{"formula": "GaIn₅N₃As₃", "sg": "P3m1", "case": "under 10 GPa pressure", "xc": "rev-vdW-DF2", "computed band gap [eV]": 0.00}
{"formula": "Sc4CdCu2Zn", "sg": "R-3m", "xc": "LDA", "density of states within about 0.2 eV of the Fermi energy [states/eV per atom]": 0.949}
{"formula": "Mn₂PtSc₃", "sg": "P4/mmm", "xc": "HSE06", "remark": "without LO-TO splitting", "highest-frequency Γ mode without LO–TO splitting [cm^-1]": 269}
{"formula": "CuAuTe", "sg": "Cmcm", "xc": "MACE-MPA-0 (machine-learned potential)", "B0 [GPa]": 37}
{"formula": "AlScCl₆", "case": "atomically thin sheet, under an in-plane biaxial strain of +3%", "xc": "PET-OMat-S (machine-learned potential)", "strain energy [meV per atom]": 9.110, "average in-plane stress (tensile positive) [N/m]": 1.090}
{"formula": "VNb₂Ta₂N₅", "sg": "P6̄m2", "case": "under biaxial strain of +3% in the (0001) plane", "xc": "WC", "computed band gap [eV]": 0.00}
{"formula": "Ca₂Sb₂O₇", "sg": "P2₁", "xc": "r²SCAN", "ΔHf [eV per atom]": -2.25}
{"formula": "Ni₂GeS₄", "sg": "Fd3̄m", "xc": "LDA", "V/N [Å^3/atom]": 15.8}
{"formula": "SnFe", "sg": "P6/mmm", "xc": "MS2", "remark": "doubtful: it includes the strain energy of another functional's geometry", "ΔHf [eV per atom]": -0.09}
{"formula": "ErB2C", "sg": "Pmma", "xc": "PBEsol", "remark": "doubtful", "density of states within about 0.2 eV of the Fermi energy [states/eV per atom]": 1.200}
{"formula": "Sc2In2P3F3", "sg": "C2", "case": "+3% uniaxial strain along [010], other dimensions held", "xc": "GW (G0W0 from PBE)", "computed band gap [eV]": 1.30}
{"formula": "SnInTi₄", "sg": "P6̄m2", "xc": "r²SCAN", "density ρ [g/cm^3]": 6.429, "avg. NN distance rNN [Å]": 2.756, "a-axis lattice constant [Å]": 4.730, "unit-cell edge length c [Å]": 5.665, "⟨dNN⟩ (In site, 11-fold coordination) [Å]": 2.941}
{"formula": "L12 Pd₃Ti", "case": "under biaxial strain of -2.4% in the (111) plane", "xc": "r²SCAN", "remark": "doubtful: the average over energy may be far from the value at the Fermi level itself, and can even change the other way", "density of states within about 0.2 eV of the Fermi energy [states/eV per atom]": 0.483, "average vF [10⁵ m/s]": 2.359}
{"formula": "Ru₃Mg₂O₈", "sg": "C2/m", "xc": "r²SCAN", "remark": "doubtful: two programs disagree under PBEsol", "net magnetization [μB/atom]": 0.31}
{"formula": "Cs2InSb", "sg": "P21/m", "case": "+0.5% uniaxial strain along [010]", "xc": "mTASK", "remark": "doubtful: the k-points may have missed a band edge, or a crossing of bands", "computed band gap [eV]": 1.08}
{"formula": "Ca2HfNb3Ir4", "sg": "C222", "xc": "PET-OMat-S (machine-learned potential)", "V/N [Å^3/atom]": 21.3}